First-principles data

| crystal | case | method | remark | EB(Zn 2p3/2) (adsorbate-free surface E_vac = 0, calibrated to one experimental line) [eV] |
|---|---|---|---|---|
| (0001)-oriented wurtzite-phase ZnO, surface-hydroxylated to 5.6 bridging OH groups/nm² | surface Zn atom (bonded to 4 O; 1.3 Å below the adsorbate-free surface's top heavy atom; Zn-O 1.96 to 2.02 Å; one of 2 alike) beside the adsorbed product of the step O-H* + O-GaMe2* → (O)2GaMe* + CH4 (earlier: GaMe3 binds at O-H and loses Me as CH4), coverage 0.92 per nm² | HSE06 ΔSCF on r²SCAN+rVV10 geometries | its lab check passed, but had no case like this; the slab has an unscreened polarization field; the slab's own field lowers the top's lines by roughly 0.2 eV against the substrate's; its calibration, in a metal, may not carry over; the product may have lower forms | 1023.94 |
| bare zinc-blende ZnS(110) | surface Zn atom (bonded to 3 S, and to O of the adsorbate; 0.3 Å below the adsorbate-free surface's top heavy atom) beside intact adsorbed acetylacetone (enol), coverage 0.82 per nm² | HSE06 ΔSCF on r²SCAN+rVV10 geometries | its lab check passed, but had no case like this; its calibration, in a metal, may not carry over | 1027.30 |
| α-cristobalite SiO2(101) surface with 4.9 single silanol groups per nm² | Zn atom (in C6H18SbSi2Zn; bonded to Sb, and to O of the surface) of the adsorbed product of the step O-ZnCl* + Sb(SiMe3)3 → O-Zn(Sb(SiMe3)2)* + SiMe3Cl (earlier: ZnCl2 binds at O-H and loses Cl as HCl), coverage 0.61 per nm² | r²SCAN ΔSCF on r²SCAN+rVV10 geometries | its lab check passed, but had no case like this; its calibration, in a metal, may not carry over; the product may have lower forms; less sure, as electrons probably drifted into a level that the hole pulls down | 1027.87 |
| a-InGaZnO4 (6.9 OH/nm²) | surface Zn atom (bonded to 4 O; 2.5 Å below the adsorbate-free surface's top heavy atom) beside the adsorbed product of the step O-HfCl3* + H2O → O-HfCl2(OH)* + HCl (earlier: HfCl4 binds at O-H and loses Cl as HCl), coverage 0.86 per nm² | r²SCAN ΔSCF on r²SCAN+rVV10 geometries | its lab check passed, but had no case like this; one small patch, and a learned potential made the glass; the surface is metastable, as it has a lower form; its calibration, in a metal, may not carry over; the product may have lower forms | 1025.98 |